{"formula": "LiCa2PSe", "sg": "P4/mmm", "case": "-4.5% biaxial strain in the (001) plane, other dimensions held", "xc": "evGW0@r2SCAN", "calculated band gap [eV]": 2.85}